DFT (r2SCAN) predicts that the (10-11) surface of Au7Ag6 [R-3m] (9.3 Å film) has a mean distance to the closest neighbouring atom of 2.773 Å, a slab thickness d between the centres of the outermost atoms of 8.435 Å and a minimum interatomic distance of 2.694 Å.

DFT (PBEsol) predicts that tetragonal ThCuAsO [No. 129] (remark: without LO-TO splitting) has a highest Γ-point phonon frequency of 440 cm⁻¹.

HSE03 predicts that Mn substituting for Co (site 1 of 2) in BaCoO3 [R-3m] (1 in 6) has a net spin magnetization integrated over the cell of 8 μB and a maximum site-projected spin moment of 2.695 μB.

revTPSS predicts that tin-site bismuth in D019 Ni3Sn (1-in-6 replacement) (remark: doubtful: the average over energy may be far from the value at the Fermi level itself, and can even change the other way) has a near-Fermi-level density of states (DOS, window half-width ≈ 0.4 eV) of 0.826 states/eV per atom.

DFT (PBEsol) predicts that a (10-10)-oriented trigonal HfNiAuAl surface [No. 164] (thickness t = 3.7 Å) has an E_vac − E_F of 4.01 eV.

DFT (r2SCAN) predicts that Te substituting for Se (site 3 of 4) in GeSb4Se7 [P-3m1] (1 in 28) (remark: doubtful: it includes the strain energy of another functional's geometry) has a ΔE_sub of 0.17 eV.

PBEsol+D3(BJ) gives triclinic NaTeAsO5 [No. 2] (remark: doubtful: it includes the strain energy of another functional's geometry) an E_form of -1.40 eV per atom.

DFT (r2SCAN) predicts that a (100)-oriented monoclinic Nb8V2Mo surface [No. 12] (thickness t = 7.5 Å) has a mean distance to the closest neighbouring atom of 2.636 Å, a slab thickness d between the centres of the outermost atoms of 6.117 Å and a minimum interatomic distance of 2.447 Å.

DFT (PBEsol) gives In4AlP4Sb [I-4m2] a bulk modulus K of 64 GPa.

r2SCAN+D3(BJ) predicts that a two-dimensional structure of orthorhombic WSSe [No. 58] (2-layer) has a VBM depth below vacuum of 5.26 eV.

r2SCAN+SOC gives a (100)-oriented monoclinic HfTa6Mo2 surface [No. 12] (thickness t = 9.8 Å) a near-Fermi-level density of states (DOS, window half-width ≈ 0.2 eV) of 1.030 states/eV per atom.

EAM (force field) gives monoclinic CoCu7Al2 [No. 6] a volume per atom of 12.7 Å3/atom.

r2SCAN+rVV10+SOC predicts that trigonal TiMoSiC3 [No. 156] has a near-Fermi-level density of states (DOS, window half-width ≈ 0.4 eV) of 0.222 states/eV per atom.

PET-MAD-S 1.6 (machine-learned potential) predicts that rhombohedral Ag5Cu4 [No. 146] has a bulk modulus K of 108 GPa.

vdW-DF3-opt1 gives a (101)-oriented tetragonal MoCuAl4 surface [No. 123] (thickness t = 10.1 Å) a near-Fermi-level density of states (DOS, window half-width ≈ 0.2 eV) of 0.657 states/eV per atom.

HSE12s gives a two-dimensional structure of rhombohedral CdBr2 [No. 166] (4-layer) an E_vac − E_CBM of 3.88 eV.

r2SCAN+SOC gives monoclinic Nb4VC5 [No. 12] a near-Fermi-level density of states (DOS, window half-width ≈ 0.2 eV) of 0.374 states/eV per atom.

MS-B86bl gives the (101) surface of TaAl6 [I4/mmm] (8.4 Å film) a near-Fermi-level density of states (DOS, window half-width ≈ 0.2 eV) of 0.570 states/eV per atom.

hybrid DFT (HSE06) predicts that a (110)-oriented orthorhombic Hf3SiN surface [No. 63] (thickness t = 6.4 Å) (remark: doubtful: it includes the strain energy of another functional's geometry) has a surface energy σ of 2.35 J m-2.

r2SCAN+D3(BJ) predicts that a two-dimensional structure of monoclinic Hf2TaSe3Te3 [No. 8] (2-layer) has an E_vac − E_F of 4.77 eV.

PET-OMat-S (machine-learned potential) predicts that monoclinic ZnCd4SeSTe3 [No. 8] has a transverse acoustic velocity v_T in polycrystalline form of 1.713 km/s and an elastic Debye temperature θ_D of 181.3 K.

hybrid DFT (HSE06) predicts that a neutral nickel-site vacancy (site 1 of 3) in monoclinic RhNi3Ge4 [No. 6] (32-atom supercell) has a near-Fermi-level density of states (DOS, window half-width ≈ 0.4 eV) of 0.236 states/eV per atom.

hybrid DFT (HSE06) predicts that Sb substituting for Sn in SnGe2Si5 [Amm2] (12.5% Sb) has a calculated maximum gap around the Fermi energy of 0.359 eV and a calculated energy gap between occupied and unoccupied states of 0.000 eV.

DFT (r2SCAN) predicts that a neutral Ni vacancy (site 1 of 3) in Ru2CoNi3Al6 [P3m1] (36-atom cell) has an average displacement of first-nearest-neighbor atoms away from the defect site of -0.050 Å and a displacement d_max of the most displaced host atom of 0.056 Å.

PBEsol+D3 gives a (100)-oriented tetragonal In2Ga3Sb5 surface [No. 119] (thickness t = 6.7 Å) a VBM depth below vacuum of 4.48 eV.

SevenNet-l3i5 (machine-learned potential) gives sulfur-site phosphorus in orthorhombic NaCNS [No. 62] (1-in-8 replacement) a ΔE_sub of 1.58 eV.

MACE-MPA-0 (machine-learned potential) predicts that copper-site cobalt in orthorhombic Mg4La2PtCu [No. 38] (1-in-4 replacement) has a ΔE_sub of 0.27 eV.

DFT (r2SCAN) predicts that orthorhombic Cu3NiO4 [No. 69] has a density ρ of 6.210 g/cm3, a mean distance to the closest neighbouring atom of 1.886 Å, a cell length a of 5.674 Å, a cell length b of 5.798 Å, a unit cell dimension c of 10.19 Å and an average distance from Cu to its 4 nearest neighbors of 1.940 Å.

rVV10 predicts that a two-dimensional structure of tetragonal In2PbF4 [No. 139] (number of layers: 1) has an E_vac − E_CBM of 2.61 eV.

DFT (PBEsol) predicts that neutral barium on the calcium site in orthorhombic Ba3CaMg [No. 63] (30-atom supercell) has a near-Fermi-level density of states (DOS, window half-width ≈ 0.4 eV) of 1.417 states/eV per atom.

r2SCAN+SOC predicts that Au substituting for Ni in NbNi2Al [P4/mmm] (5% Au) has a near-Fermi-level density of states (DOS, window half-width ≈ 0.4 eV) of 0.670 states/eV per atom.

B1WC gives tetragonal Rb2TeCl2Br4 [No. 87] a calculated maximum gap around the Fermi energy of 2.896 eV and a calculated energy gap between occupied and unoccupied states of 2.896 eV.